Computed values

According to PBEsol on rescaled r2SCAN geometries, N_i in Ti [P63/mmc] (lowest-energy site, N coordinated by 6 Ti, N from NH3 with H2 released) (remark: the same calculation in r2SCAN missed its lab check on heats of solution) has a solution energy E_sol excluding zero-point energy of -2.91 eV and an E_sol incl. r2SCAN ZPE of -3.32 eV.